DFT results

* amorphous-phase InGaZnO4, In atom (bonded to 6 O; 3.72 Å from the defect) at an O vacancy holding one H (charge +1; as H on metal; the missing O was bonded to 3 In and 1 Zn; nearest metals Zn at 2.1 Å, In at 2.1 Å, In at 2.6 Å, In at 2.8 Å and Ga at 3.0 Å): r2SCAN (remark: not checked against measurements; a learned potential made the glass; the structure isn't a minimum in HSE06; without the cell's charged background, about 0.2 eV higher per unit of positive charge; with the core hole its sign may differ) initial-state In 1s binding energy relative to the average for indium in the defect-free film 0.14 eV, In 1s binding energy shift in the initial-state approximation, relative to the same atom without the defect 0.10 eV